Computed values

[B3LYP-D4/C-PCM] the second transition state in the aqueous cleavage of the Si-N bond of Si(OH)3-NHSiH3 (a cluster model of silicon nitride) by OH⁻, 4 further explicit waters, etchant at 1 mol/L, associative path; at this point: H transfer: Si(central)–N(leaving) bond length = 1.924 Å, magnitude of the imaginary frequency ν‡ = 1078 cm⁻¹
[B3LYP-D4/C-PCM] intermediate INT1 of aqueous-phase Si–N bond scission by HF2⁻ in the Si3N4 model cluster Si(NH2)2(OH)-NHSiH3, 4 further explicit waters, etchant at 1 mol/L, associative path; at this point: adduct: Si(central)–N(leaving) bond length = 1.736 Å, silicon–fluorine distance in the new bond = 1.728 Å, angle of the new bond relative to the bond to the leaving group = 91 degrees
[B3LYP-D4/C-PCM] the first transition state in the aqueous cleavage of the Si-N bond of Si(OSiH3)3-NHSiH3 (a cluster model of silicon oxynitride) by two HF, 3 further explicit waters, etchant at 1 mol/L, its parts already together, associative path; at this point: Si-F forms: Si(central)–N(leaving) bond length = 1.838 Å, magnitude of the imaginary frequency ν‡ = 99 cm⁻¹, forming Si–F bond distance = 2.453 Å, ∠(incoming group···central atom–leaving group) = 178 degrees
[B3LYP-D4/C-PCM] first activated complex in the rupture of the Si–N bond of Si(NH2)2(OH)–N(SiH3)2 (a cluster mimicking silicon nitride) by H2PO4⁻ in aqueous medium, 3 further explicit waters, etchant at 1 mol/L, associative path; at this point: Si-O forms: Si(central)–N(leaving) bond length = 1.723 Å, magnitude of the imaginary frequency ν‡ = 48 cm⁻¹, forming Si–O bond distance = 2.407 Å, ∠(incoming group···central atom–leaving group) = 84 degrees
[B3LYP-D4/C-PCM] the fifth transition state in the aqueous cleavage of the Si-N bond of Si(NH2)F2-N(SiH3)2 (a cluster model of silicon nitride) by HO2⁻ (keeping its O-O bond), 3 further explicit waters, etchant at 1 mol/L, associative path; at this point: H transfer: Si(central)–N(leaving) bond length = 1.950 Å, magnitude of the imaginary frequency ν‡ = 546 cm⁻¹
[B3LYP-D4/C-PCM] the fourth transition state in the aqueous cleavage of the Si-N bond of Si(NH2)2(OH)-N(SiH3)2 (a cluster model of silicon nitride) by two HF, 3 further explicit waters, etchant at 1 mol/L, its parts already together, associative path; at this point: 2 H transfers: Si(central)–N(leaving) bond length = 1.968 Å, magnitude of the imaginary frequency ν‡ = 894 cm⁻¹
[B3LYP-D4/C-PCM] first transition state in the aqueous cleavage of the Si-N bond of Si(OSi(OH)3)(OH)2-NHSiH3 (a cluster model of nitride with silica on it) by HF with H3PO4, 3 further explicit waters, etchant at 1 mol/L, its parts already together, associative path; at this point: Si-F forms: Si(central)–N(leaving) bond length = 1.863 Å, magnitude of the imaginary frequency ν‡ = 150 cm⁻¹, forming Si–F bond distance = 2.405 Å, ∠(incoming group···central atom–leaving group) = 172 degrees
[B3LYP-D4/C-PCM] the first intermediate in the aqueous cleavage of the Si-N bond of Si(NH2)2(OH)-N(SiH3)2 (a cluster model of silicon nitride) by HO2⁻ (keeping its O-O bond), 3 further explicit waters, etchant at 1 mol/L, associative path; at this point: adduct: Si(central)–N(leaving) bond length = 1.766 Å
[B3LYP-D4/C-PCM] fourth transition state in the aqueous cleavage of the Si-N bond of Si(NH2)2(OH)-N(SiH3)2 (a cluster model of silicon nitride) by F⁻ with NH4⁺, 3 further explicit waters, etchant at 1 mol/L, its parts already together, associative path; at this point: 2 H transfers: Si(central)–N(leaving) bond length = 2.027 Å, magnitude of the imaginary frequency ν‡ = 1027 cm⁻¹
[B3LYP-D4/C-PCM] third transition state (TS3) in the aqueous hydrolysis of the Si-N bond of the SiF3-NHSiH3 cluster model of silicon nitride, 2 further explicit waters, in pure water, associative path; at this point: Si-O breaks and H transfer: Si(central)–N(leaving) bond length = 1.731 Å, magnitude of the imaginary frequency ν‡ = 65 cm⁻¹
[B3LYP-D4/C-PCM] fourth transition state in the aqueous cleavage of the Si-N bond of SiF2-NH in the ring SiF2NH(SiH2NH) (a cluster model of silicon nitride) by water (helped by H3PO4), 3 further explicit waters, etchant at 1 mol/L, associative path; at this point: H transfer: Si(central)–N(leaving) bond length = 1.800 Å, magnitude of the imaginary frequency ν‡ = 561 cm⁻¹
[B3LYP-D4/C-PCM] first intermediate in the aqueous cleavage of the Si-N bond of SiCl(OH)2-NHSiH3 (a cluster model of nitride with leftover Cl) by HF2⁻ with NH4⁺, 3 further explicit waters, etchant at 1 mol/L, its parts already together, associative path; at this point: adduct: Si(central)–N(leaving) bond length = 1.746 Å, silicon–fluorine distance in the new bond = 1.737 Å, angle of the new bond relative to the bond to the leaving group = 90 degrees
[B3LYP-D4/C-PCM] TS2 (Si–N hydrolysis assisted by NH3, Si nitride model cluster Si(NH2)(OH)2-NH2, aqueous phase), 3 further explicit waters, etchant at 1 mol/L, associative path; at this point: H transfer: Si(central)–N(leaving) bond length = 2.076 Å, magnitude of the imaginary frequency ν‡ = 285 cm⁻¹
[B3LYP-D4/C-PCM] fifth intermediate in the aqueous cleavage of the Si-N bond of Si(OSiH3)2(NH2)-NHSiH3 (a cluster model of silicon oxynitride) by F⁻ with NH4⁺, 3 further explicit waters, etchant at 1 mol/L, its parts already together, associative path; at this point: adduct: Si(central)–N(leaving) bond length = 1.962 Å, silicon–fluorine distance in the new bond = 1.737 Å, angle of the new bond relative to the bond to the leaving group = 89 degrees
[B3LYP-D4/C-PCM] the second intermediate in the aqueous cleavage of the Si-N bond of Si(NH2)(OH)2-NHSiH3 (a cluster model of silicon nitride) by HF with H3PO4, 3 further explicit waters, etchant at 1 mol/L, its parts already together, associative path; at this point: adduct: Si(central)–N(leaving) bond length = 1.963 Å
[B3LYP-D4/C-PCM] the second transition state in the aqueous cleavage of the Si-N bond of Si(NHSiH3)(NH2)2-NH2 (a cluster model of silicon nitride) by H3PO4, 3 further explicit waters, etchant at 1 mol/L, associative path; at this point: 2 H transfers: Si(central)–N(leaving) bond length = 1.769 Å